Calculated properties

formula  space group  case  method  remark  result
amorphous In-Ga-Zn oxide (In:Ga:Zn = 5:1:6)  -  Zn atom (bonded to 5 O; 3.18 Å from the defect) at interstitial H (charge -1; as H on metal; nearest metals In at 1.9 Å, Zn at 1.9 Å, Zn at 2.4 Å, In at 2.5 Å and Ga at 3.2 Å)  r2SCAN  not checked against measurements; a learned potential made the glass; usually not the lowest form at this charge; without the cell's charged background, about 0.2 eV higher per unit of positive charge; with the core hole its sign may differ  Zn 1s XPS binding energy shift (initial-state approximation) referenced to the mean of all Zn sites in the defect-free film -0.44 eV; initial-state contribution to the Zn 1s binding energy shift, referenced to the same atom with no defect present -0.10 eV
gaseous Re(O)Me⁺  -  quartet, cation of: methyloxorhenium  ωB97X-D3(BJ)  a ground state's spin is unsure  stockholder (Hirshfeld) charge on Re 1.00 e; stockholder (Hirshfeld) charge on O -0.13 e; q_Hirshfeld(CH₃) 0.13 e; unpaired spin population on rhenium from Hirshfeld analysis 2.84; unpaired spin population on oxygen from Hirshfeld analysis 0.06; Hirshfeld spin population ρs(CH₃) 0.10
Ti (titanium)  P6_3/mmc  Ag_Ti at the (0001) I2 stacking fault  PBEsol on r²SCAN geometries  not checked against measurements  E_seg at the site nearest the fault plane, negative for binding -0.217 eV
InGaZnO4 with an amorphous structure  -  O atom (bonded to 2 In and 1 Ga at 1.82 to 2.12 Å), pristine structure from quench run 1  HSE06 on r²SCAN geometries  such values missed their lab check; a learned potential made the glass  ¹⁷O quadrupolar coupling constant C_Q 4.19 MHz
clean Ru(0001) surface  -  reaction Ru(EtCp)2 → C14H17Ru* + H* (by C-H scission; Ru(EtCp)2 = bis(ethylcyclopentadienyl)ruthenium) at a full inhibitor layer of isopropanol (bound by iPrOH → C3H7O* + ½ H2; 3.8 per nm²), less one molecule per cell,, A = 1.57 nm², P = 10 Pa  transition-state theory on rev-vdW-DF2//r²SCAN+rVV10  not checked against measurements; a lower path may exist; the inhibitors move aside, over an unknown barrier; the top may be a constrained point on the way into the layer; with estimated vibrations  activation energy for reaction out of the adsorbed state from the Arrhenius equation at 250 °C 1.43 eV; log10 of the forward rate constant from the adsorbed state (s⁻¹) at 250 °C -0.7; common logarithm of the rate coefficient for the reverse process (per second) at 250 °C 7.4; log10 of the reaction probability at 250 °C -12.0
a-Si3N4 (F: 4.3 nm⁻², NH: 4.3 nm⁻²)  -  full inhibitor layer of butanethiol (bound by BuSH → C4H9S* + H*, opening a bond of the surface), 1.16 nm² periodic slab, molecular surface concentration 1.7 nm⁻²  r²SCAN+rVV10  this method missed its lab check on layers' densities and losses; one patch of a glass that a learned potential made; sensitive to the site; the slab has a lower form; this layer may not form  average ΔE of reaction per molecule -1.39 eV; reaction energy for reinstating the most weakly bound molecule in the layer -1.11 eV
MoCl5 adsorbed on non-crystalline SiO2 after drying, with strained, exposed Si atoms and 1.4 free OH per square nanometre  -  associative (non-dissociative) adsorption at 0.69 nm⁻²  ωB97M-V//r²SCAN+rVV10  the same calculation in r2SCAN+rVV10 missed its lab check; one small patch, and a learned potential made the glass; the surface is metastable, as it has a lower form; at best metastable, as a reacted form is lower in r2SCAN+rVV10  binding energy to the surface (negative if bound) -0.96 eV
silicon-I  -  point defect Vac_Si, charge-state-specific ground-state geometry  HSE06  it may have changed its form  CTL (+2/+1) from the valence band edge at +1% strain, [110] uniaxial loading, most favourable orientation 0.019 eV
clean TiN(100) surface  -  bis(tert-butylimido)bis(dimethylamido)molybdenum adsorbed on a full inhibitor layer of butanal (bound by butanal → C4H7O* + ½ H2; 5.6 per nm²), less one molecule per cell,, 1.78 nm² periodic slab model  r²SCAN+rVV10  not checked against measurements  non-dissociative adsorption energy (negative if bound) -0.83 eV
amorphous HfO2 with 6.7 OH per nm²  -  HfCl4 adsorbed on a full inhibitor layer of iodoethane (bound by EtI → C2H5* + I*; 1.7 per nm²), 1.19 nm² cell  optB88-vdW//r²SCAN+rVV10  not checked against measurements; includes a rearrangement of the surface; one patch of a glass that a learned potential made  non-dissociative adsorption energy (negative if bound) -1.65 eV
B/P co-doped amorphous silica (3 B and 2 P per 14 Si, Si28B6P4O75 supercell)  -  one H2 molecule, at the bottleneck of one simulation cell, in a ring of 5 Si, 3 B, 2 P and 10 O atoms, centered 1.93 Å from the nearest atom of the unperturbed glass, shortest contact H–O 2.23 Å  PBE0-D3(BJ) on r²SCAN+rVV10 geometries  not checked against measurements; the glass is a bond-switching model  activation energy for permeation, from the gas phase to the top of the easiest path through the glass 0.36 eV; diffusion activation energy ED (maximum along the most favourable pathway through the glass, measured from the most stable site) 0.53 eV
AlN(0001) with Al on-top site coverages θ(OH) = 0.75 and θ(H2O) = 0.25  -  band of the O-H stretch of hydrogen-bonded OH2 bonded to Al (the 2nd highest in wavenumber of 6 such; one mode per cell), slab model with a cell area of 1.0 nm²  rev-vdW-DF2  not checked against measurements; the slab has an unscreened polarization field  infrared intensity per cell for polarization perpendicular to the surface 4.8 km/mol
amorphous phase of In-Ga-Zn-O with 3:1:1 cation stoichiometry  -  Zn atom (neighbours O at 1.97, 2.00, 2.10 and 2.18 Å; H at 1.70 Å; nearest metal In at 3.16 Å; 1.7 Å from the defect) at interstitial H (charge 0; as H on metal; nearest metals Zn at 1.7 Å, Zn at 2.0 Å, In at 2.9 Å, In at 3.0 Å and In at 3.2 Å)  LAK on r²SCAN geometries  a learned potential made the glass; the structure isn't a minimum in HSE06; this form is never the stable one in HSE06  s contribution to the local spin moment in the PAW sphere 0.004 electrons; p component of the local spin magnetization in the PAW sphere 0.020 electrons; d component of the site-projected spin magnetisation (PAW sphere) 0.066 electrons
amorphous indium-zinc oxide (1:1 In:Zn)  -  O atom (bonded to 1 In and 3 Zn; 3.34 Å from the defect) at interstitial H (charge -1; as H on metal; nearest metals Zn at 1.7 Å, Zn at 1.8 Å, In at 2.2 Å, Zn at 3.3 Å and Zn at 3.3 Å)  LAK on r²SCAN geometries  such values missed their lab check; a learned potential made the glass; usually not the lowest form at this charge; includes a lasting rearrangement of the glass  ¹⁷O quadrupolar coupling constant C_Q -2.12 MHz
T-phase (P42/nmc) HfO2 (101) film with 6 layers of metal ions and vacuum on both sides  -  Miller indices referred to a 3.6 × 3.6 × 5.2 Å cell, clean surfaces, 2 Sm substituting for Hf and 1 O vacancy per 45 Å² cell, dopants in the central layers  r²SCAN+rVV10  not checked against measurements; the doped film is only metastable  solution energy (taking up bixbyite Sm2O3 and giving off monoclinic HfO2) -0.147 eV per Sm; size of the change in the vacuum-level discontinuity caused by doping 0.46 eV
wz-CoO(0001) with 5.7 bridging OH nm⁻², as a model of the native oxide on cobalt  -  reaction MoCl5 → MoCl4* + Cl* at a full inhibitor layer of aniline (bound by aniline + OH* → C6H6N* + H2O; 3.6 per nm²), less one molecule per cell,, A = 1.40 nm², P = 10 Pa  transition-state theory on r²SCAN+rVV10  not checked against measurements; a higher saddle may lie on the way; a product has no bond to the surface, and might desorb; from a constrained structure, not a true saddle; its electronic state is in doubt; with estimated vibrations  log10 of the net rate per site in s⁻¹ at 250 °C, for this reaction in the absence of competing ones 4.1; log10 of the net rate per site in s⁻¹ at 400 °C, for this reaction in the absence of competing ones 4.1
aqueous oxidation of the Si-C bond of Si(OSiH3)3-CH3 (a cluster model of a low-k organosilicate) by HO2⁻  -  3 additional explicit water molecules, 1 M etchant, stepwise oxidation  ωB97M-V/C-PCM//B3LYP-D4  this method missed its lab check; the change with temperature is unreliable; probably too high, as this functional overestimates saddles with a long O-O bond  per-bond log10 TST rate (rate in s⁻¹) for 1 M etchant at T = 80 °C -5.9
cyclic adsorbate cyclo[CH(CH2CH3)CH2CH2CH2CH2CH2] on a Mo(110) slab  -  -  rev-vdW-DF2  this method missed its lab check  ΔE_ads (negative for stable adsorption) -0.82 eV; formation energy relative to CH4(g) and H2(g) 4.18 eV
antipolar Pbca ZrO2 co-doped with 3.12% La and 3.12% Y on the cation sublattice and charge-compensated by 1.56% vacancies on the O sublattice  -  unstressed, disorder represented by a single Zr30LaYO63 quasirandom cell  r2SCAN  not checked against measurements  energy relative to the polar o-phase (Pca2_1) -8.7 meV per formula unit
B4 zinc(II) oxide  -  (Vac_Zn–Al_Zn) defect complex, charge +1, spin 1, about Cs symmetry, nucleus: O with 4 Zn at 1.95 to 1.99 Å, 3.02 Å from the atom with the most spin, mean of 2 alike  r²SCAN on HSE06 geometries  in a test radical the isotropic part was over 25% off the all-electron value  a_iso(¹⁷O) -2.90 MHz; ¹⁷O axial hyperfine parameter b with A∥ = a + 2b -4.17 MHz
amorphous phase of In-Ga-Zn-O with 2:1:1 cation stoichiometry  -  O atom (bonded to 2 In and 1 Ga; 3.73 Å from the defect) at interstitial H (charge -1; as a hydroxyl; nearest metals Zn at 2.5 Å, Zn at 2.6 Å, Ga at 2.7 Å, In at 2.8 Å and Ga at 3.0 Å)  r2SCAN  not checked against measurements; a learned potential made the glass; the structure isn't a minimum in HSE06; metals trap two of the electrons, and in HSE06 such forms are almost never as stable as charge +1; includes a lasting rearrangement of the glass; without the cell's charged background, about 0.2 eV higher per unit of positive charge; with the core hole its sign may differ  O 1s XPS binding energy shift (initial-state approximation) referenced to the mean of all O sites in the defect-free film -0.02 eV; initial-state contribution to the O 1s binding energy shift, referenced to the same atom with no defect present 0.01 eV
breakup of surface-bound N2 into 2 adsorbed N on NbSi2(10-12) terminated by Si  -  -  rev-vdW-DF2  not checked against measurements; the surface itself rearranges  surface reaction energy ΔE, each adsorbate in its own cell -2.04 eV
dissociative electron ionisation of an isolated CH3I molecule giving neutral CH3, I⁺ and 2 outgoing electrons  -  -  B2GP-PLYP-D3(BJ)//ωB97X-D3(BJ)  this method's mean absolute error is over its lab check's limit  thermodynamic energy threshold E_thr at 0 K 12.55 eV
hydroxylated anatase TiO2 (001) facet with 4.7 singly coordinated OH groups per nm²  -  surface O atom (bonded to Ti, and to Hf of the adsorbate; 0.2 Å below the adsorbate-free surface's top heavy atom) beside the adsorbed product of the step O-H* + HfCl4 → O-HfCl3* + HCl, surface coverage 0.78 nm⁻²  HSE06 ΔSCF on r²SCAN+rVV10 geometries  its lab check passed, but had no case like this; the real surface's full reconstruction is left out; the product may have lower forms  O 1s core ionization energy (relative to the vacuum level of the surface with no adsorbate, calibrated using one experimental peak) 535.69 eV; O 1s BE shift from the substrate signal -0.06 eV
isolated neutral C–Mg diatomic system  -  pair energy minus the sum of the isolated-atom energies, lowest state found  scalar-relativistic r²SCAN  not checked against measurements  pair interaction energy at an interatomic distance of 0.3 Å 807.0 eV; pair interaction energy at an interatomic distance of 0.35 Å 569.8 eV; pair interaction energy at an interatomic distance of 0.4 Å 408.3 eV; pair interaction energy at an interatomic distance of 0.45 Å 296.8 eV; pair interaction energy at an interatomic distance of 0.5 Å 219.0 eV; pair interaction energy at an interatomic distance of 0.6 Å 125.2 eV
gas-phase reaction PbEt2 → PbHEt + C2H4  -  -  r²SCAN-D4//PBE0-D3(BJ)  not checked against measurements; the saddle lies below the separated products  enthalpy of activation, ΔH‡, at T = 298 K for one step 83.2 kJ mol⁻¹
amorphous Al2O3 surface with an OH density of 7.2 nm⁻²  -  reaction O-H* + MoOF4 → O-MoOF3* + HF at a full inhibitor layer of acetic acid (bound by AcOH + OH* → C2H3O2* + H2O; 5.4 per nm²), A = 1.11 nm², P = 10 Pa  transition-state theory on r²SCAN+rVV10  not checked against measurements; an unconfirmed saddle; one patch of a glass that a learned potential made; other bonds change too; the reference layer relaxed to a lower form; the slab has a lower form; with estimated vibrations  log10 A (s⁻¹), reaction from the adsorbed state, 400 °C 13.2
wurtzite-type GaN with calcium substituted on 16.7% and silicon on 16.7% of the cation sites  -  cell and ions relaxed to zero stress, one Ga32Ca8Si8N48 SQS cell, single ferroelectric domain  PBEsol  not checked against measurements  piezoelectric coefficient e31 -0.46 C/m2; piezoelectric coefficient e15 -0.31 C/m2; effective e31 of a clamped film -0.73 C/m2
clean C54 TiSi2(001) surface  -  surface Ti atom (bonded to H and 8 Si, and to C and Al of the adsorbate; 0.1 Å above the adsorbate-free surface's top heavy atom) beside reacted AlMe2Cl (inserted into a surface bond), surface coverage 0.64 nm⁻²  r²SCAN ΔSCF on r²SCAN+rVV10 geometries  its lab check passed, but had no case like this; the thin slab distorts; the surface is metastable, as it has a lower form; other products may be lower  Ti 2p3/2 BE shift from the substrate signal 0.69 eV; initial-state Ti 2p3/2 chemical shift referenced to the substrate signal 1.11 eV; final-state term of ΔEB(Ti 2p3/2) relative to the substrate peak -0.42 eV
gaseous IrCp(py)⁺  -  doublet, rearranged, cation of: (cyclopentadienyl)(pyridine)iridium  ωB97X-D3(BJ)  -  stockholder (Hirshfeld) charge on Ir 0.26 e; unpaired spin population on iridium from Hirshfeld analysis 0.41
peroxy linkage formed by self-trapped holes (charge state +2) in an amorphous oxide of In and Zn in the atomic ratio 1:5  -  charge +2, as a peroxide ion, with O bonded to Zn at 2.00 Å, Zn at 2.00 Å, Zn at 2.08 Å, and O bonded to Zn at 2.09 Å, Zn at 2.14 Å, Zn at 2.41 Å  r2SCAN  a learned potential made the glass; the holes would rather be in the valence band  interatomic distance in the O–O bond 1.516 Å; highest local vibrational mode frequency of the defect (harmonic, frozen host) 795 cm^-1; Bader charge averaged over those O atoms -0.71 e
HfF4(100) surface with one added formula unit of HfF4  -  reaction Hf* + 4 F* + 3 Al(CH3)3(g) → HfF(CH3)3(g) + 3 AlF(CH3)2(g) at the added Hf atom (originally bonded to 6 F), in-plane supercell area: 1.52 nm2  ωB97M-V//r²SCAN+rVV10  r2SCAN+rVV10 missed its lab check on which materials etch  overall reaction energy per atom removed 2.84 eV